Q: What does HSE03 give for NiMo3B3 in #63?
A: The density of states within about 0.4 eV of the Fermi level is 0.296 states/eV per atom.

Q: What does DFT-PBEsol give for Mo2W4VTa in #115?
A: The density of states within about 0.4 eV of the Fermi level is 0.453 states/eV per atom.

Task: estimate the DFT-PBEsol result for a neutral interstitial B atom in PdTa2 in #129 (supercell of 24 atoms).
Answer: density of states within about 0.4 eV of the Fermi level 0.733 states/eV per atom

Task: estimate the DFT (LDA) result for P incorporated on the Si sublattice (site 4 of 5) in Mo3Si5C8 in #160 (with 20% phosphorus).
Answer: density of states within about 0.4 eV of the Fermi level 0.442 states/eV per atom

Q: What does vdW-DF-cx give for ZnPtRhSc in #216?
A: The density of states within about 0.4 eV of the Fermi level is 0.447 states/eV per atom.

Task: estimate the vdW-DF-cx result for Ag incorporated on the Cu sublattice in CuCo2Nb in #225 (1/8 substitution).
Answer: density of states within about 0.4 eV of the Fermi level 0.623 states/eV per atom

Task: estimate the rSCAN result for WV2HfN2 in #99.
Answer: density of states within about 0.4 eV of the Fermi level 0.521 states/eV per atom

Task: estimate the DFT-r2SCAN result for Cr incorporated on the Nb sublattice in C40 NbSi2 (with 11.1% chromium).
Answer: density of states within about 0.4 eV of the Fermi level 0.317 states/eV per atom